Calculated properties

According to HSE, Al4SiC4 (space group P63mc) (at 3 GPa) has a change in volume of -1.582 %.
At the HSE level, CdPbSe$_2$ (space group P3m1, no. 156) (at 6 GPa) shows a change in volume of -11.96 %.
At the r²SCAN level, BiO$_2$Y$_2$ (space group I4/mmm, no. 139) (at 2.5 GPa) shows a change in volume of -3.097 %.
According to GGA-PBEsol, Fe$_2$Mn$_2$Ni$_3$ (space group R3m, no. 160) (at 15 GPa) has a change in volume of -5.757 %.
According to HSE, Li2AgF3 (space group P-3m1) (at 1.5 GPa) has a change in volume of -2.022 %.
At the r²SCAN level, Ir3Al (space group I4/mcm) (at 10 GPa) shows a change in volume of -3.022 %.
At the r²SCAN level, B8 beryllium telluride (at 10 GPa) shows a change in volume of -10.86 %.
According to GGA-PBEsol, Co$_8$Cu$_4$SiSn$_3$ (space group R-3m, no. 166) (at 2 GPa) has a change in volume of -0.967 %.